At the HISS level, fluorine substituting for oxygen in amorphous indium zinc oxide with In:Zn = 5:1 (3-fold O site, pre-defect bonds to In of 2.04/2.06/2.08 Å) (remark: a learned potential made the glass; not checked against measurements; one site in one model; the ion has left its site, so it's more like an interstitial near a neutral vacancy; a lower form of another sort isn't counted) shows a transition level (−/+) below Ec of -0.57 eV. According to RPBE on rescaled rev-vdW-DF2 geometries, Pd in place of one Ir atom 4.4 Å below the Ir(111) surface (remark: the same calculation in rev-vdW-DF2 missed its lab check on pure metals) has a Pd_Ir defect formation energy with chemical potentials from solid Pd and solid Ir of 0.44 eV.